Calculated properties

Calculations on hexagonal BaZr3N4 (space group P6_3/mmc, No. 194) with r²SCAN yield a K0 of 190 GPa. Calculations on cubic Ra2CeUO6 (space group Fm-3m, No. 225) with r²SCAN+U yield a highest NQR transition frequency for O of 0.366 MHz. Calculations on monoclinic Mg8IrAu2 (space group C2/m, No. 12) with r²SCAN yield an imaginary part of the interband dielectric function at 3 eV of 8.6 and an imaginary part of the interband dielectric function at 5 eV of 3.6. Calculations on tetragonal thallium tetrafluoroaluminate (space group I4/mcm, No. 140) with r²SCAN yield a density of states effective mass for electrons of 1.3 m_0, an effective DOS Nc (T = 300 K) of 3.7e+19 cm^-3, a splitting between the lowest and second-lowest conduction bands of 0.00 eV, a hole effective mass mh* of 1.6 m_0, a mh* (DOS) of 4.0 m_0 and a 300 K effective density of valence-band states NV of 2e+20 cm^-3. Calculations on tetragonal AuSn3 (space group I4/mmm, No. 139) with r²SCAN yield a Fermi-level density of states of 0.34 per eV per atom. Calculations on trigonal KAgCeF6 (space group P-3, No. 147) with r²SCAN yield a hole effective mass in the ab plane of 49 m_0. With r²SCAN, we obtain for cubic ZrRuRhAl (space group F-43m, No. 216) a CIELAB lightness L* of 73, a CIELAB red-green coordinate a* of 9, a CIELAB yellow-blue coordinate b* of 5 and a chroma C* of 11. Calculations on orthorhombic Pd6Si (space group Cmcm, No. 63) with r²SCAN yield a Pd 4d partial density of states at the Fermi level per eV per Pd atom of 0.39 and a Si 3p partial density of states at the Fermi level per eV per Si atom of 0.19. With r²SCAN, we obtain for rhombohedral LuBi(BO3)2 (space group R-3, No. 148) a modulus of rigidity (G) of 57.7 GPa, a Young's modulus E of 153 GPa, a Poisson ratio of 0.32, a mass density of 6.88 g cm⁻³, a bulk modulus under hydrostatic loading of 138 GPa and an elastic anisotropy index Aᵁ of 1.2. With r²SCAN, we obtain for trigonal Y3AsP2 (space group P-3m1, No. 164) a R at λ = 450 nm of 35 %, a R at λ = 550 nm of 35 %, a R at λ = 633 nm of 36 % and a R at λ = 650 nm of 37 %. Calculations on Sn-119 Mossbauer data on orthorhombic Y2Au3Sn (space group Pmm2, No. 25) with r²SCAN yield a Sn isomer shift relative to CaSnO3 or SnO2 of 1.76 mm/s, a tin quadrupole splitting Δ of -1.26 mm/s, a tin electric field gradient (Vzz) of 14.9 ×10²¹ V/m² and a (Vxx − Vyy)/Vzz at the Sn site of 0.30. Calculations on orthorhombic CePtH5 (space group Imm2, No. 44) with r²SCAN yield a Ce 5d PDOS per atom integrated over occupied states of 1.8, an occupied Ce 5d band centre relative to the VBM of -4.17 eV, a Ce 4f PDOS per atom integrated over occupied states of 1.2, an occupied Ce 4f band centre relative to the VBM of -0.62 eV, a Pt 5d PDOS per atom integrated over occupied states of 8.8 and an occupied Pt 5d band centre relative to the VBM of -4.97 eV.